DFT results

According to r2SCAN meta-GGA, Ca2AuSb in Fm-3m (remark: without LO-TO splitting) has a highest zone-center phonon frequency of 179 cm⁻¹.